compound  space group  case  functional  remark  formation energy [eV per atom]  measured
WCu  P4/nmm  -  MACE-MPA-0 (machine-learned potential)  -  0.33  -
monoclinic Mg<sub>4</sub>Ni<sub>3</sub>  C2/m, monoclinic  -  MACE-MPA-0 (machine-learned potential)  -  -0.06  -
monoclinic W<sub>3</sub>NbSi<sub>8</sub>  P2/m, monoclinic  -  RPBE  doubtful: it includes the strain energy of another functional's geometry  -0.34  -
TaZrTiS6  -  sheet  DFT-r2SCAN  doubtful: it includes the strain energy of another functional's geometry  -1.46  -
CoSi2  P6/mmm  -  MACE-MPA-0 (machine-learned potential)  -  0.29  CoSi2 (Fm-3m): formation enthalpy = -100 kJ/mol, or -0.36 eV/atom
cubic Zn<sub>3</sub>Ru<sub>2</sub>  P4<sub>1</sub>32, cubic  -  SevenNet-l3i5 (machine-learned potential)  -  -0.09  -
orthorhombic In<sub>2</sub>GaAs<sub>3</sub>  Imm2, orthorhombic  -  WC  -  -0.23  -
monoclinic MgZn<sub>3</sub>S<sub>4</sub>  Cm, monoclinic  -  SCAN  doubtful: it includes the strain energy of another functional's geometry  -1.12  -
Mg4Sn2SiGeN8  P1  -  SevenNet-l3i5 (machine-learned potential)  -  -0.59  -
tetragonal Rb<sub>3</sub>NbS<sub>4</sub>  I-42m, tetragonal  -  DFT-PBE  -  -1.20  -
covellite CuS  P63/mmc  -  r2SCAN+D3(BJ)  -  -0.33  formation enthalpy = -53.1 kJ/mol (298 K)
tetragonal Ru<sub>2</sub>Co<sub>3</sub>Ni<sub>3</sub>  P4mm, tetragonal  -  SCAN  doubtful: it includes the strain energy of another functional's geometry  0.11  -
Hf3NbSi8  C222  -  PET-OMat-S (machine-learned potential)  -  -0.49  -
tetragonal SnCO<sub>4</sub>  P4/nbm, tetragonal  -  DFT (LDA)  doubtful: it includes the strain energy of another functional's geometry  -1.32  -
hexagonal SbPbS<sub>2</sub>  P6<sub>3</sub>/mmc, hexagonal  -  PET-OMAD-S (machine-learned potential)  -  -0.11  -
tetragonal Sr<sub>2</sub>SnZrO<sub>6</sub>  P4/mmm, tetragonal  -  DFT-r2SCAN  -  -3.01  -